Computed values

Within LAK on r2SCAN geometries, an O atom (bonded to 1 In and 3 Zn; 3.41 Å from the defect) at an O vacancy holding two H (charge +2; as one H on metal and a hydroxyl; the missing O was bonded to 2 In, 1 Ga and 1 Zn; nearest metals In at 2.0 Å, Zn at 2.1 Å, Ga at 2.3 Å, In at 2.8 Å and Zn at 3.2 Å) in amorphous InGaZnO<sub>4</sub> (remark: such values missed their lab check; a learned potential made the glass) is found to have a quadrupole coupling C_Q of ¹⁷O of 3.50 MHz.